DFT results

Task: estimate the PET-OMat-S+D3(BJ) (machine-learned potential) result for C3H6N8 [P-1] (-1% biaxial strain in the (001) plane).
Answer: strain-induced change in total energy 0.284 meV atom⁻¹ and average in-plane stress (tensile positive) -0.554 GPa

Q: What does HSE06 hybrid DFT give for orthorhombic Al$_6$Ag$_2$NiMo [No. 38] (pressure: 9 GPa)?
A: The V/N is 14.1 Å³/atom.

Task: estimate the r2SCAN meta-GGA result for tetragonal Ga$_2$NiCo [No. 123] (P4/mmm ordering, 33% unlike pairs).
Answer: cell length a 2.742 Å, lattice parameter c 18.75 Å, calculated density 9.088 g/cm3 and mean NN distance 2.481 Å

Q: What does HSE06 hybrid DFT give for orthorhombic Hg$_3$Mg$_2$S$_4$Se [No. 44]?
A: The V/N is 25.3 Å³/atom.

Task: estimate the PET-OMat-S (machine-learned potential) result for tetragonal Pb$_7$Ir$_2$Ca [No. 139].
Answer: elastic constant C$_{44}$ 13.75 GPa, Voigt-Reuss-Hill Poisson ratio ν$_{VRH}$ 0.372, isotropic aggregate V$_P$ 2.700 km/s, v$_t$ (polycrystal) 1.218 km/s and Debye temperature from elastic constants 136.4 K

Q: What does r2SCAN meta-GGA give for tetragonal NiCuCo$_4$W$_2$ [No. 129] (fixed W$_2$Rh$_4$CuNi cell)?
A: The magnetization M is 0.70 μB per atom.

Task: estimate the GAM result for SrTl2MoWO8 [R3m] (remark: doubtful: it includes the strain energy of another functional's geometry).
Answer: formation energy from the elements -1.83 eV atom⁻¹

Task: estimate the rVV10 result for triclinic C$_{10}$H$_4$N$_2$S$_2$ [No. 2] (+1% biaxial strain in (010), no Poisson relaxation) (remark: doubtful).
Answer: average electron effective mass 2.17 m0

Task: estimate the MACE-MPA-0 (machine-learned potential) result for rhombohedral Co$_3$RuGeSi$_3$ [No. 146].
Answer: formation energy from the elements -0.51 eV atom⁻¹

Task: estimate the r2SCAN meta-GGA result for tetragonal Ta2CrFe [P42/mmc].
Answer: magnetization M 0.24 μB per atom

Q: What does HSE06 hybrid DFT give for rhombohedral Ir$_4$B [No. 166]?
A: The calculated energy gap is 0.00 eV.

Q: What does DFT (PBEsol) give for orthorhombic CoZrHf$_2$ [No. 36] (-1.6% uniaxial strain parallel to [100])?
A: The V/N is 18.5 Å³/atom.

Task: estimate the r2SCAN meta-GGA result for monoclinic NiVSc$_2$O$_6$ [No. 14].
Answer: V/N 10.1 Å³/atom

Q: What does r²SCAN+rVV10 give for trigonal Al$_4$NiCo$_3$ [No. 156]?
A: The elastic constant C$_{13}$ is 83.19 GPa, the elastic constant C$_{33}$ is 195.1 GPa, the elastic constant C$_{44}$ is 50.57 GPa, the highest spin magnetic moment among all atomic sites is 1.823 μ_B, the Voigt-Reuss-Hill Poisson ratio ν$_{VRH}$ is 0.307 and the isotropic aggregate V$_P$ is 6.143 km/s.

Q: What does PET-OMAD-S (machine-learned potential) give for tetragonal ZnCaSr$_4$ [No. 123]?
A: The V/N is 41.6 Å³/atom.

Task: estimate the N12 result for Hg4S3Se [P-4m2].
Answer: frequency of the lowest Γ-point optical mode (negative values denote imaginary frequencies) 24.66 cm^-1

Task: estimate the HISS result for rhombohedral W$_2$Se$_3$Te [No. 160].
Answer: calculated lowest direct band-gap energy E$_{dir}$ 1.357 eV

Task: estimate the TPSS result for monoclinic W$_5$MoNb [No. 8] (+3% isotropic strain within the (001) plane).
Answer: calculated energy gap 0.00 eV

Q: What does PET-OMat-S (machine-learned potential) give for monoclinic NiGe$_2$ (nickel digermanide) [No. 12] (-1.5% uniaxial strain parallel to [100])?
A: The strain-induced change in total energy is 1.186 meV atom⁻¹ and the stress along the uniaxial loading direction (positive for tension) is -1.638 GPa.

Task: estimate the optPBE-vdW result for orthorhombic RbKMg2BiSb [Aem2, no. 39].
Answer: calculated energy gap 0.77 eV

Q: What does SCAN+rVV10 give for Au2PBi [I-42d]?
A: The electronic DOS in a window of about ±0.2 eV centered on the Fermi energy is 0.450 states/eV per atom.

Task: estimate the rev-vdW-DF2 result for trigonal Ga$_2$In$_4$Se$_5$S [No. 156] (remark: doubtful: the gap is so narrow that the bands may be inverted).
Answer: average electron effective mass 0.06 m0

Q: What does BEEF-vdW give for BiInCl6 [R-3]?
A: The elastic constant C$_{33}$ is 44.54 GPa, the elastic constant C$_{44}$ is 19.91 GPa, the Voigt-Reuss-Hill Poisson ratio ν$_{VRH}$ is 0.246, the isotropic aggregate V$_P$ is 3.300 km/s, the v$_t$ (polycrystal) is 1.916 km/s and the Debye temperature from elastic constants is 206.7 K.

Q: What does optB88-vdW give for tetragonal Au$_3$Sc$_2$Y [No. 123]?
A: The V/N is 20.4 Å³/atom.